Calculated properties

Compound; System; Method; Minimum interatomic separation between Si and I [Å]
gaseous SiI4⁺; doublet, rearranged, cation of: silicon tetraiodide; ωB97X-D3(BJ); 2.346